Computed values

- MgO2Zn [Pmc2_1, No. 26], substitutional Sb on the Zn site, chemically ordered alloy: r2SCAN meta-GGA distance between Sb and its nearest neighbor O in the +3 charge state 1.92 Å, Δr(Sb) from the lattice site, q = +3 0.28 Å
- ferroelectric LiTaO3 [R3c], Sb on Ta's site: r2SCAN meta-GGA (remark: this charge state isn't settled) distance between Sb and its nearest neighbor O in the +2 charge state 1.93 Å, Δr(Sb) from the lattice site, q = +2 0.17 Å